Calculated properties

1. Cd5OSe4 (No. 119): M06-2X calculated E_g 3.70 eV
2. MgScPdCu (No. 216): LDA calculated E_g 0.00 eV
3. ordered In0.75Ga0.25N (No. 121), biaxial ε_∥ = +1%, (001) plane: r²SCAN unit cell dimension a 4.932 Å, c 9.592 Å, theoretical density 6.693 g/cm^3, mean NN distance 2.046 Å, minimum distance from In to its nearest neighbors 2.162 Å, maximum first-shell bond length around indium 2.181 Å
4. Ti3C2N (P-3m1), +2.4% uniaxial strain along [1-100]: r²SCAN V/N 10.1 Å³/atom
5. K2InBiIBr5 (P1): r²SCAN calculated E_g 1.89 eV
6. perovskite LaLuO3, biaxial ε_∥ = -1%, (001) plane: PBEsol (remark: without LO-TO splitting) highest-frequency Γ mode without LO–TO splitting 635 cm⁻¹
7. Mg3Sc3Cu2 (No. 189): optB88-vdW formation enthalpy -0.14 eV per atom
8. MgMnP (No. 129): LDA (remark: doubtful: it relaxed to a cell whose proportions differ from the given one's by over 8%) DOS near E_F (about ±0.2 eV) 0.720 states/eV per atom, spin polarization near E_F -13.28 %, largest local spin magnetic moment μ_spin 0.344 μB